DFT results

famatinite In0.25Ga0.75As, temperature: 300 by r2SCAN+rVV10 → lattice thermal conductivity in its best direction at 300 K by the Boltzmann equation in r2SCAN 22.58 W/(m K), mean lattice thermal conductivity with one isotope of each element at 300 K by the Boltzmann equation in r2SCAN 22.24 W/(m K), share of the heat-carrying phonons' scattering that is by four-phonon collisions at 300 K by the Boltzmann equation in r2SCAN 9.7 %, free path beyond which half of the heat is carried at 300 K by the Boltzmann equation in r2SCAN 256.6 nm, lattice thermal conductivity along a at 300 K by the Boltzmann equation in r2SCAN 22.58 W/(m K), lattice thermal conductivity along b at 300 K by the Boltzmann equation in r2SCAN 22.58 W/(m K)
rhenium ruthenium silicide ReRu3Si4 (Im-3m) by DFT-r2SCAN → energy of formation -0.53 eV/atom
potassium molybdenum oxide K2MoO4 (C2/m) by r2SCAN+rVV10 → calculated band gap 4.78 eV
barium platinum oxide Ba2PtO3 (Immm) by DFT-r2SCAN → density 8.12 g/cm³, energy above competing phases -14 meV/atom, cohesive energy 5.23 eV/atom
9R-RuBaO3 (R-3m) by DFT-r2SCAN → shear modulus 45 GPa, Young's modulus 120 GPa
terbium zirconium sulfide Tb3ZrS6 (Pnnm) by DFT-r2SCAN → bulk modulus 89 GPa
LaZnAl3As4O (P3m1) by DFT-PBEsol → density 4.66 g/cm³, energy above competing phases 56 meV/atom
SrIr2O7 (Imma) by DFT-r2SCAN → largest atomic moment 0.67 μB, magnetisation 0.17 T, size of the spin polarisation at Fermi level 3 %, lead of parallel spins over the best other order 20 meV per magnetic atom
intermetallic Sr4Pt5Cd (C2/m) by DFT-PBEsol → shear modulus 32 GPa, Young's modulus 84 GPa
titanium tantalum gallium antimonide Ti2Ta2Ga5Sb3 (P2) by r2SCAN+rVV10 → calculated band gap 0.00 eV
neodymium palladium silicide Nd2PdSi3 (P6/mmm) by DFT-r2SCAN → mean screening shift of Pd 3d5/2 0.68 eV
Ca4GeSe5 (I4) by r2SCAN+rVV10 → density 4.10 g/cm³, energy above competing phases 36 meV/atom, cohesive energy 4.52 eV/atom